Simulation summary

When Mg2SSe (space group P3m1) is calculated with GGA-PBEsol, the formation energy is -1.31 eV/atom.
When La4Y2O9 (space group R3) is calculated with r²SCAN (remark: doubtful: it includes the strain energy of another functional's geometry), the formation energy is -3.71 eV/atom.
We ran GGA-PBE on GaSc2InN4 (space group I4/mmm) and found that its formation energy is -0.84 eV/atom.
When ZrAu2BaSe4 (space group Imm2) is calculated with LDA (remark: doubtful: it includes the strain energy of another functional's geometry), the formation energy is -0.66 eV/atom.